Calculated properties

* cubic TiCo [Pm-3m, No. 221], (110)-oriented surface, 4.1 Å thick: PBEsol average nearest-neighbor distance ⟨dNN⟩ 2.358 Å, distance between the top and bottom atomic planes of the slab 2.135 Å, minimum atomic pair distance r_min 2.358 Å
* monoclinic W3MoS7Te [Cm, No. 8], 2D form, 1-layer slab: r²SCAN+D3(BJ) average nearest-neighbor distance ⟨dNN⟩ 2.426 Å, thickness between the outermost atoms 3.615 Å, cell parameter a 3.219 Å, unit cell dimension b 11.09 Å
* tetragonal ScAlN2 [I41/amd, No. 141], (001)-oriented surface, 8.4 Å thick: PBEsol average nearest-neighbor distance ⟨dNN⟩ 2.046 Å, distance between the top and bottom atomic planes of the slab 6.451 Å, minimum atomic pair distance r_min 1.913 Å
* orthorhombic TaNbP2 [Imm2, No. 44], (010)-oriented surface, 5.0 Å thick: PBE average nearest-neighbor distance ⟨dNN⟩ 2.460 Å, distance between the top and bottom atomic planes of the slab 3.405 Å, minimum atomic pair distance r_min 2.387 Å
* tetragonal Cu2As [P4/nmm, No. 129], (100)-oriented surface, 7.5 Å thick: PBEsol average nearest-neighbor distance ⟨dNN⟩ 2.423 Å, distance between the top and bottom atomic planes of the slab 6.113 Å, minimum atomic pair distance r_min 2.390 Å
* trigonal Zr2NbN3 [P-3m1, No. 164], (10-10)-oriented surface, 8.3 Å thick: PBEsol average nearest-neighbor distance ⟨dNN⟩ 2.115 Å, distance between the top and bottom atomic planes of the slab 6.981 Å, minimum atomic pair distance r_min 1.955 Å
* PdSe2 [Pa-3], (010) surface, 12.5 Å film: PBEsol average nearest-neighbor distance ⟨dNN⟩ 2.459 Å, distance between the top and bottom atomic planes of the slab 10.83 Å, minimum atomic pair distance r_min 2.399 Å
* MoFeGa [I4mm], (100) surface, 5.7 Å film: PBEsol (remark: doubtful) average nearest-neighbor distance ⟨dNN⟩ 2.427 Å, distance between the top and bottom atomic planes of the slab 4.481 Å, minimum atomic pair distance r_min 2.350 Å
* trigonal SnSSe [P-3m1, No. 164], 2D form, 2L: PBE+D3(BJ) average nearest-neighbor distance ⟨dNN⟩ 2.642 Å, thickness between the outermost atoms 8.890 Å, mean interlayer spacing ⟨d⟩ 5.762 Å
* monoclinic Sc2Sb2S3Te3 [Cm, No. 8], 2D form, 2L: PBE+D3(BJ) average nearest-neighbor distance ⟨dNN⟩ 2.692 Å, thickness between the outermost atoms 16.57 Å, mean interlayer spacing ⟨d⟩ 9.597 Å
* monoclinic VWSi4 [C2/m, No. 12], (100)-oriented surface, 11.8 Å thick: PBE average nearest-neighbor distance ⟨dNN⟩ 2.537 Å, distance between the top and bottom atomic planes of the slab 10.23 Å, minimum atomic pair distance r_min 2.497 Å
* orthorhombic MgCdZn2O4 [Amm2, No. 38], (010)-oriented surface, 4.0 Å thick: PBE average nearest-neighbor distance ⟨dNN⟩ 1.959 Å, distance between the top and bottom atomic planes of the slab 2.829 Å, minimum atomic pair distance r_min 1.935 Å
* orthorhombic HfMoAs2 [Imm2, No. 44], (010)-oriented surface, 7.1 Å thick: PBEsol average nearest-neighbor distance ⟨dNN⟩ 2.575 Å, distance between the top and bottom atomic planes of the slab 5.799 Å, minimum atomic pair distance r_min 2.469 Å
* Fe3CoPtNi [Amm2], (010) surface, 3.7 Å film: PBE average nearest-neighbor distance ⟨dNN⟩ 2.459 Å, distance between the top and bottom atomic planes of the slab 2.286 Å, minimum atomic pair distance r_min 2.410 Å
* orthorhombic HfZr2CN2 [Immm, No. 71], (001)-oriented surface, 14.7 Å thick: PBE average nearest-neighbor distance ⟨dNN⟩ 2.243 Å, distance between the top and bottom atomic planes of the slab 12.86 Å, minimum atomic pair distance r_min 2.160 Å
* NaCl-type MgSe, (110)-oriented surface, 5.8 Å thick: PBE average nearest-neighbor distance ⟨dNN⟩ 2.689 Å, distance between the top and bottom atomic planes of the slab 3.938 Å, minimum atomic pair distance r_min 2.621 Å
* rhombohedral NbSe2 [R-3m, No. 166], 2D form, 1-layer slab: PBE+D3(BJ) average nearest-neighbor distance ⟨dNN⟩ 2.599 Å, thickness between the outermost atoms 3.369 Å, cell parameter a 3.428 Å
* orthorhombic YScInN3 [Imm2, No. 44], (010)-oriented surface, 4.7 Å thick: PBE average nearest-neighbor distance ⟨dNN⟩ 2.259 Å, distance between the top and bottom atomic planes of the slab 2.610 Å, minimum atomic pair distance r_min 2.158 Å
* ScNbO4 [I41/a], (001) surface, 5.3 Å film: PBE average nearest-neighbor distance ⟨dNN⟩ 1.915 Å, distance between the top and bottom atomic planes of the slab 4.429 Å, minimum atomic pair distance r_min 1.861 Å
* orthorhombic RuCoNiGe6 [Imm2, No. 44], (110)-oriented surface, 9.8 Å thick: PBEsol average nearest-neighbor distance ⟨dNN⟩ 2.424 Å, distance between the top and bottom atomic planes of the slab 8.062 Å, minimum atomic pair distance r_min 2.382 Å
* monoclinic GeSiN2O [P21, No. 4], (100)-oriented surface, 14.4 Å thick: PBEsol average nearest-neighbor distance ⟨dNN⟩ 1.688 Å, distance between the top and bottom atomic planes of the slab 12.88 Å, minimum atomic pair distance r_min 1.605 Å
* wurtzite CdSe [P63mc], (10-10) surface, 7.5 Å film: PBEsol average nearest-neighbor distance ⟨dNN⟩ 2.572 Å, distance between the top and bottom atomic planes of the slab 5.546 Å, minimum atomic pair distance r_min 2.532 Å
* RbSn3, slab cut parallel to the (0001) plane, t ≈ 8 Å, outermost Rb atoms replaced with Li: PBEsol average nearest-neighbor distance ⟨dNN⟩ 2.940 Å, thickness between the outermost atoms 4.231 Å, substituent–host nearest-neighbor distance in the film 2.809 Å
* LaNi2P2 [I4/mmm], (100) surface, 6.0 Å film: PBE average nearest-neighbor distance ⟨dNN⟩ 2.375 Å, distance between the top and bottom atomic planes of the slab 4.259 Å, minimum atomic pair distance r_min 2.177 Å